RP-phase Sr₂TiO₄, stress-free
functional: r2SCAN+rVV10
remark: not checked against measurements
energy relative to 1 perovskite SrTiO3 + 1 rock-salt SrO: -187.3 meV per formula unit